formula; case; method; remark; total electron ionization (EI) cross-section maximum [Å²]; electron energy at which the ionization cross section peaks [eV]
gaseous Zn(OEt)2; name: diethoxozinc; binary-encounter-Bethe (BEB) theory on Hartree-Fock orbitals with an ωB97M-V threshold; not checked against measurements; 15.8; 87
gaseous La(vinyl)Cl2; name: dichloro(vinyl)lanthanum; binary-encounter-Bethe (BEB) theory on Hartree-Fock orbitals with an ωB97M-V threshold; "not checked against measurements; Hartree-Fock's electronic state may differ from DFT's"; 16.2; 69
gaseous GaMe2(Me-amd); name: (N,N'-dimethylacetamidinato)dimethylgallium; binary-encounter-Bethe (BEB) theory on Hartree-Fock orbitals with an ωB97M-V threshold; not checked against measurements; 22.9; 76
gaseous Cr(acac)3; name: tris(acetylacetonato)chromium; binary-encounter-Bethe (BEB) theory on Hartree-Fock orbitals with an ωB97M-V threshold; "not checked against measurements; its ionization threshold is unsure; Hartree-Fock's electronic state may differ from DFT's"; 44.9; 84
gaseous AlCl(NH2); name: amidochloroaluminium; binary-encounter-Bethe (BEB) theory on Hartree-Fock orbitals with an ωB97M-V threshold; not checked against measurements; 8.79; 66
gaseous Al(hfac); name: (hexafluoroacetylacetonato)aluminium; binary-encounter-Bethe (BEB) theory on Hartree-Fock orbitals with an ωB97M-V threshold; not checked against measurements; 17.2; 102
gaseous Co(O)H; name: hydridooxocobalt; binary-encounter-Bethe (BEB) theory on Hartree-Fock orbitals with an ωB97M-V threshold; "not checked against measurements; Hartree-Fock's electronic state may differ from DFT's"; 4.64; 94
gaseous B(NCO)3; name: tris(isocyanato)borane; binary-encounter-Bethe (BEB) theory on Hartree-Fock orbitals with an ωB97M-V threshold; not checked against measurements; 12.9; 96
gaseous TiCl4(NMe3); name: tetrachloro(trimethylamine)titanium; binary-encounter-Bethe (BEB) theory on Hartree-Fock orbitals with an ωB97M-V threshold; "not checked against measurements; Hartree-Fock's electronic state may differ from DFT's"; 25.0; 75
gaseous IrBr3; name: iridium tribromide; binary-encounter-Bethe (BEB) theory on Hartree-Fock orbitals with an ωB97M-V threshold; "not checked against measurements; Hartree-Fock's electronic state may differ from DFT's"; 15.9; 67
gaseous TiCpH2; name: (cyclopentadienyl)dihydridotitanium; binary-encounter-Bethe (BEB) theory on Hartree-Fock orbitals with an ωB97M-V threshold; "not checked against measurements; Hartree-Fock's electronic state may differ from DFT's"; 15.9; 70
gaseous WF4(NH2); name: amidotetrafluorotungsten; binary-encounter-Bethe (BEB) theory on Hartree-Fock orbitals with an ωB97M-V threshold; "not checked against measurements; Hartree-Fock's electronic state may differ from DFT's"; 9.51; 112
gaseous Ge(NH2)3; name: triamidogermanium; binary-encounter-Bethe (BEB) theory on Hartree-Fock orbitals with an ωB97M-V threshold; not checked against measurements; 11.0; 74
gaseous Ru(EtCp)(dmpd); name: (2,4-dimethylpentadienyl)(ethylcyclopentadienyl)ruthenium (DER); binary-encounter-Bethe (BEB) theory on Hartree-Fock orbitals with an ωB97M-V threshold; "not checked against measurements; Hartree-Fock's electronic state may differ from DFT's"; 38.5; 74